Computed values

DFT (PBEsol) gives Cu1 Mo2 Ru1 (P4mm) (on the lattice of Ti2RuCu) a density of states within about 0.2 eV of the Fermi level of 1.048 states/eV per atom, a mean Fermi velocity of 2.504 10⁵ m/s, a Drude plasma energy (mean over directions) of 4.073 eV, a Drude plasma energy (in the basal plane) of 4.027 eV, a Drude plasma energy (along c) of 4.165 eV and a resistivity times mean free path, ρλ (mean over directions) of 9.803 10⁻¹⁶ Ω m². DFT (LDA) predicts that Nb1 S2 Se2 Ta1 (P3m1) has a density of states within about 0.2 eV of the Fermi level of 0.869 states/eV per atom. DFT (PBEsol) predicts that rock-salt InN (Fm-3m) (+1.6% biaxial strain in the (001) plane) (remark: doubtful) has a density of states within about 0.2 eV of the Fermi level of 0.013 states/eV per atom. DFT (PBEsol) predicts that B2 Co1 Fe2 Pd1 (Cm) has a density of states within about 0.2 eV of the Fermi level of 0.855 states/eV per atom, a spin polarisation near the Fermi level of -43.76 % and a largest spin moment on one atom of 2.161 μB. r²SCAN+rVV10 gives PbAl2SnO6 (Fm-3m) a density of states within about 0.2 eV of the Fermi level of 0.400 states/eV per atom. DFT (PBE) gives Ga2 Mn1 O6 Si1 (P-6m2) (on the lattice of MnGa2GeO6) a density of states within about 0.2 eV of the Fermi level of 0.090 states/eV per atom, a spin polarisation near the Fermi level of 19.69 % and a largest spin moment on one atom of 4.446 μB. DFT (PBEsol) gives Ca1 Ge2 O6 Pb1 (P4/mmm) (on the lattice of SrPbGe2O6) (remark: doubtful) a density of states within about 0.2 eV of the Fermi level of 0.009 states/eV per atom. DFT (r2SCAN) gives an atomically thin sheet of Nb2 Pd1 Te6 (+0.75% biaxial strain in its plane) a density of states within about 0.2 eV of the Fermi level of 0.266 states/eV per atom, an energy relative to the unstrained cell of 0.756 meV/atom and a mean in-plane stress, positive in tension of 0.485 N/m. WC predicts that α-AuTi3 (Pm-3m) has a density of states within about 0.2 eV of the Fermi level of 1.586 states/eV per atom. DFT (PBEsol) predicts that fcc YH2 has a density of states within about 0.2 eV of the Fermi level of 0.227 states/eV per atom and a mean Fermi velocity of 6.316 10⁵ m/s. DFT (PBE) predicts that O6 Pb2 Ru1 Zr1 (P4/mmm) has a density of states within about 0.2 eV of the Fermi level of 0.319 states/eV per atom, a spin polarisation near the Fermi level of -18.84 % and a largest spin moment on one atom of 1.141 μB. DFT (PBEsol) predicts that Co1 Ni1 Si2 (Pmc2_1) (-1.6% biaxial strain in the (001) plane) has a density of states within about 0.2 eV of the Fermi level of 0.346 states/eV per atom, an energy relative to the unstrained cell of 5.286 meV/atom and a mean in-plane stress, positive in tension of -4.400 GPa. PBE+D3(BJ) gives Ag1 Ga1 O1 Se1 (Pmm2) a density of states within about 0.2 eV of the Fermi level of 0.283 states/eV per atom and a mean Fermi velocity of 5.551 10⁵ m/s. DFT (r2SCAN) predicts that Zr2CN (C2/m) (+1.2% biaxial strain in the (001) plane) has a density of states within about 0.2 eV of the Fermi level of 0.248 states/eV per atom, an energy relative to the unstrained cell of 5.915 meV/atom and a mean in-plane stress, positive in tension of 6.275 GPa. DFT (PBE) gives Al1 Cu1 Y1 (P-62m) a density of states within about 0.2 eV of the Fermi level of 0.582 states/eV per atom. DFT (LDA) predicts that SnReS2Se2 (P-6m2) has a density of states within about 0.2 eV of the Fermi level of 0.578 states/eV per atom.